Calculations on the B8 magnesium telluride (10$\bar{1}$0) surface (d$_{slab}$ = 7.3 Å) with HSEsol yield an EA of 3.98 eV.
Calculations on a two-dimensional crystal of WMoSe$_4$ (Pmma) (number of layers: 2) with PBE+D3(BJ) yield an EA of 3.87 eV.
In experiments on SiO2 (amorphous), the electron affinity is 0.9 eV (298 K). Calculations on the (1 0 0) face of silica (SiO$_2$) (Pna2$_1$) (d$_{slab}$ = 10.2 Å) with DFT (PBEsol) yield an EA of 4.55 eV.
With WC, we obtain for the pyrite-type zinc diselenide (1 1 0) surface (d$_{slab}$ = 6.7 Å) an EA of 4.35 eV.
Measurements on Te (P3121) find an electron affinity of 4.6 eV. With HSEsol, we obtain for the trigonal tellurium (0001) surface (d$_{slab}$ = 11.9 Å) an EA of 5.52 eV.
With HSE06@PBE, we obtain for the (010) surface plane of Al2GaInN4 (Cm) (8.1 Å slab) an EA of 3.70 eV.
As measured, SnO (P4/nmm) has an electron affinity of 3.8 eV (printed film about 4 nm thick, UPS). With DFT-LDA, we obtain for a two-dimensional crystal of tetragonal tin monoxide (number of layers: 2) an EA of 3.95 eV.
Calculations on the Mg$_2$SO (1 1 0) surface (P4/mmm) (d$_{slab}$ = 4.9 Å) with DFT (PBE) yield an EA of 2.71 eV.
With r2SCAN meta-GGA, we obtain for the Si$_2$CGe (11$\bar{2}$0) surface (P3m1) (d$_{slab}$ = 3.4 Å) an EA of 4.21 eV.
Calculations on the (11-20) surface of Cd2Zn3S5 (R3m) (7.9 Å film) with rev-vdW-DF2 yield an EA of 4.33 eV.
Calculations on the (11-20) surface of AlGaAs2 (P3m1) (16.0 Å film) with DFT-LDA yield an EA of 4.28 eV.
Calculations on a two-dimensional crystal of arsenic tritelluride (As$_2$Te$_3$) with HSE03 yield an EA of 4.10 eV.
With DFT (PBE), we obtain for the Cd$_3$SeTe$_2$ (11$\bar{2}$0) surface (P3m1) (d$_{slab}$ = 6.7 Å) an EA of 3.55 eV.
With revPBE+D3(BJ), we obtain for the cubic aluminum phosphide (1 1 0) surface (d$_{slab}$ = 3.9 Å) an EA of 3.80 eV.
With r2SCAN meta-GGA, we obtain for the Ga$_3$AlAs$_4$ (11$\bar{2}$0) surface (P3m1) (d$_{slab}$ = 4.0 Å) an EA of 3.67 eV.
Calculations on a thin film exposing the (11$\bar{2}$0) face of ScYN$_2$ (about 8 Å thick, with gallium in place of the outermost scandium) with DFT (PBEsol) yield an EA of 2.12 eV.
Calculations on a two-dimensional crystal of edgarbaileyite (Hg$_6$Si$_2$O$_7$) (1-layer) with PBE+D3(BJ) yield an EA of 3.55 eV.
With DFT (PBE), we obtain for the GeSiO$_4$ (0 1 0) surface (Cmmm) (d$_{slab}$ = 12.3 Å) an EA of 5.37 eV.
When MgO (rocksalt, Fm-3m) is measured, the electron affinity is 0.85 eV (300 K). Calculations on the (1 1 0) face of magnesium oxide (MgO) (d$_{slab}$ = 22.3 Å) with HSE06 hybrid DFT yield an EA of 2.18 eV.
With rVV10, we obtain for a two-dimensional crystal of CdI2-type magnesium chloride (number of layers: 3) an EA of 2.75 eV.
Calculations on a sheet of GeBi2Te4 (R-3m) (1 layer) with LAK yield an EA of 4.02 eV.
As measured, Ta2O5 (phase not stated) has an electron affinity of 3.2 eV. Calculations on the (110) surface of Ta2O5 (Cmmm) (11.1 Å film) with DFT (PBEsol) yield an EA of 4.11 eV.
Calculations on a two-dimensional crystal of GeSb$_2$Se$_2$Te$_2$ (Cm) (1-layer) with DFT (PBE) (remark: doubtful) yield an EA of 5.31 eV.
Calculations on the HfSnO$_4$ (1 0 0) surface (Cmmm) (d$_{slab}$ = 13.4 Å) with DFT (PBEsol) yield an EA of 6.01 eV.